{"formula": "tetragonal SrBe2As2", "sg": "I4/mmm, No. 139", "case": "temperature: 300, grain: 50", "xc": "Boltzmann equation in PET-MAD, on a structure that the potential relaxed and DFT didn't", "off-diagonal share of the lattice thermal conductivity at room temperature in an MLIP-based BTE calculation [%]": 2, "relative contribution of four-phonon processes to the scattering of heat-carrying modes at room temperature, from the Boltzmann transport equation with a machine-learned potential [%]": 15, "thermal-conductivity-weighted median phonon mean free path at room temperature from the BTE with a machine-learning interatomic potential [nm]": 16.8, "κl,avg (grain size 50 nm, 300 K, MLIP-BTE) [W m-1 K-1]": 5.34}
{"formula": "trigonal silver hexacyanocobaltate", "sg": "P-31m, No. 162", "xc": "r²SCAN", "E_f [eV/atom]": 0.36}
{"formula": "Fe2Al", "sg": "P-3m1", "xc": "r²SCAN", "highest magnetic moment on any atom [Bohr magnetons]": 2.55, "saturation magnetisation μ_0M_s [T]": 1.51, "abs((N_↑ − N_↓)/(N_↑ + N_↓)) at EF [%]": 16, "energy gain of the FM state over the most stable alternative spin configuration [meV per magnetic atom]": 111}
{"formula": "cubic LiPt2", "sg": "Fd-3m, No. 227", "case": "wavelength: 633, thickness: 10", "xc": "PBEsol", "plasma energy (minimum over polarisation directions) [eV]": 5.58, "intermediate-to-maximum principal plasma frequency ratio": 1, "633 nm reflectivity [%]": 77, "−ε1/ε2 at 633 nm": 0.92, "CIELAB L*": 88, "a* value": 3}